Computed values

wurtzite GaN with Zn on 8.33% of the cation sites and Ti on 8.33% of the cation sites, (0001) film at -2% biaxial strain, one quasi-random Ga40Zn4Ti4N48 cell, uniform polarization reversal through the layered hexagonal structure / r²SCAN+rVV10 / average volume per cation in the transition-state structure 21.89 Å³ / ratio of lattice constants c/a at the transition state 1.646 / calculated bandgap energy (at the transition state) 2.1 eV
ZrO2:Y (Pca2₁, 12.5% cation-site substitution, 3.12% of O sites vacant for charge balance), epitaxially strained to the (111) plane of the polar phase at +2% biaxial strain, in its own lowest-energy orientation, single Zr28Y4O62 SQS / r²SCAN+rVV10 (remark: the best-oriented polar phase is strongly distorted) / volume/cation 35.42 Å³ / mean biaxial stress (tension positive) 5.5 GPa
t-Hf0.5Zr0.5O2:Pr (P42/nmc) with 18.8% Pr on the cation sublattice and 4.69% charge-compensating V_O on the O sublattice, zero pressure, one Hf13Zr13Pr6O61 SQS / r²SCAN+rVV10 (remark: the tetragonal cell is distorted, and is tetragonal only on average; nearer to cubic than to tetragonal) / volume/cation 34.79 Å³
Pca21-phase Hf0.5Zr0.5O2 doped with 3.12% Al and 3.12% Sc (cation-site basis) and containing 1.56% compensating O vacancies (O-site basis), zero stress, single Hf15Zr15AlScO63 SQS cell, homogeneous polarization switching with polar and spacer layers interchanged / r²SCAN+rVV10 (remark: another path to the same state is lower) / average volume per cation in the transition-state structure 35.55 Å³ / calculated bandgap energy (at the transition state) 4.3 eV
nonpolar orthorhombic Pbcn polymorph of Hf0.5Zr0.5O2 in which Al occupies 3.12% of the metal positions and H occupies 1.56% of the anion positions, zero pressure, one Zr16Hf15AlO63H SQS / r²SCAN+rVV10 / volume/cation 36.35 Å³
Li+Ga co-substituted rocksalt ZnO (cation-site fractions: 16.7% Li, 16.7% Ga), zero pressure, one Zn32Li8Ga8O48 SQS / r²SCAN+rVV10 / volume/cation 18.69 Å³
antipolar o-ZrO2 (Pbca) with 3.12% of cation sites occupied by Si and 3.12% by Sn, zero pressure, one Zr30SiSnO64 SQS / r²SCAN+rVV10 / volume/cation 33.41 Å³
HfO2:Gd (Pca2₁, 12.5% cation-site substitution, 3.12% of O sites vacant for charge balance), epitaxially strained to the (001) plane of the polar phase at -2% biaxial strain, in its own lowest-energy orientation, single Hf28Gd4O62 SQS / r²SCAN+rVV10 / volume/cation 33.84 Å³ / mean biaxial stress (tension positive) -2.4 GPa
Hf0.25Zr0.75O2:Y (Pca2₁, 12.5% cation-site substitution, 3.12% of O sites vacant for charge balance), zero stress, single Zr21Hf7Y4O62 SQS cell, homogeneous polarization switching with polar and spacer layers interchanged / r²SCAN+rVV10 (remark: a more distorted form of the stress-free polar phase is lower) / average volume per cation in the transition-state structure 34.41 Å³ / calculated bandgap energy (at the transition state) 4.1 eV